Computed values

gaseous Zr(iPr)Cl3⁻, doublet, anion of: trichloro(isopropyl)zirconium by ωB97X-D3(BJ) → Zr partial atomic charge (Hirshfeld) 0.38 e, Hirshfeld partial charge of the i-Pr group -0.35 e, lowest Hirshfeld partial charge on any Cl atom -0.36 e, most positive Cl net atomic charge by Hirshfeld partitioning -0.33 e, Hirshfeld N_α − N_β for the Zr atom 0.84, Hirshfeld spin population on the isopropyl ligand 0.05
amorphous phase of Si₂N₂O, reaction Si-O + HCl → Si-Cl + H-O of one molecule with one Si-O bond, minimum encountered when sampling such bonds by rev-vdW-DF2 on r2SCAN+rVV10 geometries (remark: the same calculation in r2SCAN+rVV10 missed its lab check on reaction energies; a learned potential made the glass; the attacked bond doesn't fully break) → reaction energy ΔE referenced to the isolated molecule and the bare glass, negative if favorable -0.24 eV
deprotonation of [Pb(C₃H₄N₂)(H₂O)₃]²⁺ in water to give [Pb(C₃H₄N₂)(OH)(H₂O)₂]⁺ and H⁺, ligand, in any protonation state: imidazole by DLPNO-CCSD(T)/CBS//B3LYP-D4 plus ωB97M-V/SMD solvation with no outer waters and a literature proton hydration energy (remark: the same calculation in ωB97M-V/SMD missed its lab check; the method's mean absolute error on like measurements is 4.4 log units) → −log K_a at 25 °C 7.2
the reaction RuH* → Ru* + H* on Ru/Si-terminated CsCl-type RuSi(110) by r2SCAN+rVV10//rev-vdW-DF2 (remark: the same calculation in rev-vdW-DF2 missed its lab check) → E_TS − E_IS, with the adsorbed reactant as initial state 0.35 eV
C₂H₆_ad → C₂H₅_ad + H_ad on IrSi (011) (Si-terminated, axes b < a < c) by r2SCAN+rVV10//rev-vdW-DF2 (remark: not checked against measurements) → energy change of the surface reaction, each species adsorbed on its own -0.70 eV
a free-standing (011) film of 8 cation layers cut from polar orthorhombic (Pca21) HfO2, polar axis c, with 1 × (O replaced by N on the positive face and O replaced by F on the negative face) per 37 Å² cell by r2SCAN+rVV10 (remark: the same calculation in HSE06 missed its lab check; the k-mesh can miss a band edge) → ionization energy (IE) from the bulk VBM at the face with positive polarization charge 6.46 eV, ionization energy from the bulk VBM at the negative polar surface 6.63 eV
SiO₂ on Si₀.₇₅Ge₀.₂₅(110) with the in-plane lattice parameter of the Si₀.₇₅Ge₀.₂₅ fixed to that of Si, Si dangling bond (backed by three Si, a centre of the Pb family) near the interface, 0.7 Å into the Si0.75Ge0.25 from interface 2, total charge 0, reaction: Si• + H2 → Si-H + H by RPBE (remark: one path at one site in one model; the released atom ends up bonded, not free; the same calculation in HSE06 missed its lab check) → E_a (forward) 0.90 eV, reverse reaction barrier 0.64 eV, reaction energy, ΔE 0.26 eV
molybdenum thermal ALD on the Mo(110) surface by alternating MoI₄ and Al(CH₃)₃ pulses, doses: 10 Pa for 2 s then 100 Pa for 10 s, with 5 s purges by a mean-field microkinetic model on optB88-vdW//rev-vdW-DF2 (worse than guessing on published processes) (remark: this model missed its lab check; saturation is unsure, as dense layers rebuild the surface; no growth of Mo, with solid C favoured; that may be false, as this functional puts deposition too far uphill) → net per-cycle Mo growth at 100 °C 0.00 atoms/nm², net per-cycle Mo growth at 200 °C 0.00 atoms/nm², net per-cycle Mo growth at 300 °C 0.00 atoms/nm², net per-cycle Mo growth at 400 °C 0.00 atoms/nm²
w-aluminium nitride, C_{N}-Hᵢ, charge -1, spin 1/2, about Cs symmetry, nucleus: N with 4 Al at 1.87 to 1.90 Å, 2.62 Å from the atom with the most spin by PBEsol on HSE06 geometries (remark: this charge is never the stable one) → a_iso(¹⁴N) 7.87 MHz, ¹⁴N anisotropic hyperfine constant b (A∥ = a + 2b) 1.56 MHz, ¹⁴N NQCC 0.10 MHz, atomic spin population (Voronoi partitioning) 0.033 electrons
interstitial H in amorphous In-Ga-Zn oxide (In:Ga:Zn = 2:1:3), 162-atom sample no. 5, Fermi level at the conduction band minimum, against ½H2 by DD-PBE0 (remark: a learned potential made the glass; not checked against measurements) → lowest defect formation energy over all sites, charge state +1 -1.04 eV, most-stable-site formation energy (charge -1, only hydridic H counted at -1) 0.18 eV, minimum E_form over sites (q = -1, hydroxyl next to 2 trapped electrons) 0.03 eV
surface step AlH(CH₃)₂F* + RuF₄* → Al(CH₃)₂F* + RuHF₄* on the aluminum-terminated (100) face of RuAl by optB88-vdW//rev-vdW-DF2 (remark: the same calculation in rev-vdW-DF2 missed its lab check; the barrier may be too low, as DFT didn't follow the whole path; a much lower path may exist) → E_TS − E_IS, with the reactants adsorbed separately as the initial state 1.35 eV
an O vacancy near the interface of HfO2 on Si(001), 0.3 Å into the amorphous HfO2 from interface 1, the upper (001) face of Si against HfO2, total charge 0, reaction: among the atoms of the O vacancy + H2, a step that breaks Si-H, Si-H and O-Hf and forms Si-H and Si-H by r2SCAN + transition-state theory with a kT/h prefactor (remark: one path at one site in one model; a more direct path may be much lower; not checked against measurements) → log10 of the ZPE-corrected forward rate constant in s⁻¹ at 125 °C -0.4, log10 of the ZPE-corrected forward rate constant in s⁻¹ at 400 °C 5.3, log10 k_−1 (k_−1 in s⁻¹, reverse step, ZPE-corrected) at 125 °C 3.3, log10 k_−1 (k_−1 in s⁻¹, reverse step, ZPE-corrected) at 400 °C 7.4
α-Al2O3 in R-3c, Ru on Al's site, net spin 2 μB at charge +1 and 1 μB at charge 0 by DD-r2SCAN (remark: such values missed their lab check) → 0 K emission peak width (FWHM) for capture of a CBM electron by the +1 charge state 0.75 eV, emission linewidth at 0 K for hole capture by the 0 charge state 0.72 eV
diamond (carbon), Oᵢ, q = 0, point group C2 by RPBE at r2SCAN's lattice → mean O–C distance (defect O to 2 C neighbours) 1.274 Å
SiF₂Br + F channel of gas-phase SiF₃Br dissociation by ωB97M-V//ωB97X-D3(BJ) (remark: not checked against measurements) → bond dissociation energy at 0 K 6.83 eV
Cl-covered Si(001)-2×1 with rebonded SB steps, reaction H(g) + Cl* → HCl(g) (abstraction by a radical) at a surface Si atom that is rebonded to a step, 4.73 nm² cell by transition-state theory on HSE06-D3(BJ)//r2SCAN+rVV10 (remark: r2SCAN+rVV10 missed its lab check on barriers) → decadic logarithm of the rate per available site in 1/s, from the gas phase over the barrier, at 1 Torr and 400 °C 3.3, decadic logarithm of the rate per available site in 1/s, from the gas phase over the barrier, at 1 Torr and 600 °C 4.0, decadic logarithm of the rate per available site in 1/s, from the gas phase over the barrier, at 1 Torr and 800 °C 4.4, decadic logarithm of the rate per available site in 1/s, from the gas phase over the barrier, at 1 Torr and 1000 °C 4.6
reaction cyclo[CH(SiH)CHCHCHCH]* → (Cp)* + SiH* on Si-terminated ZrSi2(021) (axes c < a < b) by harmonic transition-state theory on optB88-vdW//rev-vdW-DF2 (remark: the same calculation in rev-vdW-DF2 missed its lab check on barriers) → log10(k_f/s⁻¹) at 200 °C 11.0, log10(k_f/s⁻¹) at 300 °C 11.5, log10(k_f/s⁻¹) at 400 °C 12.0, log10 of the reverse reaction rate per site in s⁻¹ at unit coverages and 300 °C 6.1
the reaction CO* → C* + O* on Ni/Si-terminated NiSi(111) by r2SCAN+rVV10//rev-vdW-DF2 (remark: the same calculation in rev-vdW-DF2 missed its lab check) → E_TS − E_IS, with the adsorbed reactant as initial state 0.87 eV, apparent activation energy relative to the gas-phase reactant -0.20 eV
N on Si's site with added H near the interface of HfO2/SiO2 on Si0.75Ge0.25(001) strained to Si, Si₀.₇₅Ge₀.₂₅ side, 2.7 Å from interface 1, i.e. the upper (001) face of Si₀.₇₅Ge₀.₂₅ meeting SiO₂ by HISS (remark: one site in one model; not checked against measurements) → passivation energy referenced to molecular H₂ (negative = exothermic, E_F at mid-gap of Si₀.₇₅Ge₀.₂₅) -0.90 eV
amorphous Si₃N₄ with 4.3×10¹⁴ cm⁻² NH₂ and 4.3×10¹⁴ cm⁻² NH, reaction C6H5S* + H2O → PhSH + OH* at a full inhibitor layer of benzenethiol (bound by PhSH + NH2* → C6H5S* + NH3; 3.4 per nm²), A = 1.16 nm², P = 10 Pa by transition-state theory on rev-vdW-DF2//r2SCAN+rVV10 (remark: r2SCAN+rVV10 missed its lab check on layers' densities and losses; its edge-sharing tetrahedra may be unusually reactive; one patch of a glass that a learned potential made; the slab has a lower form) → Arrhenius activation energy of the reaction from the adsorbed state at 250 °C 1.03 eV, base-10 logarithm of the unimolecular rate constant from the adsorbed state in s⁻¹ at 250 °C 2.4, common logarithm of the rate coefficient for the reverse process (per second) at 250 °C -2.8, Arrhenius activation energy for desorption of the gaseous product at 250 °C 0.48 eV, lg(k_des/s⁻¹) for gaseous product desorption, T = 250 °C 12.4, log10 of the reaction probability per impingement at T = 250 °C -11.9
amorphous In-Ga oxide (In:Ga = 1:2), O atom (bonded to 2 In and 1 Ga; 2.72 Å from the defect) at an O vacancy holding one H (charge +1; as H on metal; the missing O was bonded to 4 In; nearest metals In at 2.1 Å, In at 2.2 Å, In at 2.3 Å, Ga at 3.3 Å and In at 3.6 Å) by LAK on r2SCAN geometries (remark: such values missed their lab check; a learned potential made the glass) → ¹⁷O QCC (C_Q) 5.58 MHz
amorphous indium gallium zinc oxide with an atomic ratio of In:Ga:Zn = 4:2:3, In atom (with a share of the trapped electrons; neighbours O at 2.11, 2.18, 2.21 and 2.38 Å; nearest metal Ga at 2.76 Å; 3.03 Å from the defect) at interstitial H (charge -1; as a hydroxyl; nearest metals Zn at 2.7 Å, Ga at 2.7 Å, Zn at 2.7 Å, In at 2.8 Å and In at 3.0 Å) by r²SCAN (remark: not checked against measurements; a learned potential made the glass; metals trap two of the electrons, and in HSE06 such forms are almost never as stable as charge +1; includes a lasting rearrangement of the glass; without the cell's charged background, about 0.2 eV higher per unit of positive charge; with the core hole its sign may differ) → initial-state chemical shift of the In 1s binding energy from its mean in the defect-free film 0.37 eV, In 1s binding energy shift without final-state effects, relative to the same atom in the absence of the defect 0.58 eV
gas-phase reaction ZrCl4(NHMe2) → ZrCl4 + HNMe2 by ωB97M-V//PBE0-D3(BJ) (remark: not checked against measurements) → ΔH_diss(298 K) of the bond 107.5 kJ mol⁻¹, Gibbs free energy change of the reaction at 298 K and 1 bar 60 kJ mol⁻¹, Gibbs free energy change of the reaction at 500 K and 1 bar 27 kJ mol⁻¹, Gibbs free energy change of the reaction at 700 K and 1 bar -6 kJ mol⁻¹
reaction CHC* → CH* + C* on Si-terminated hexagonal MoSi2(10-11) by harmonic transition-state theory on optB88-vdW//rev-vdW-DF2 (remark: the same calculation in rev-vdW-DF2 missed its lab check on barriers) → log10(k_f/s⁻¹) at 200 °C -7.4, log10(k_f/s⁻¹) at 300 °C -3.8, log10(k_f/s⁻¹) at 400 °C -1.2, log10 of the reverse reaction rate per site in s⁻¹ at unit coverages and 300 °C -1.8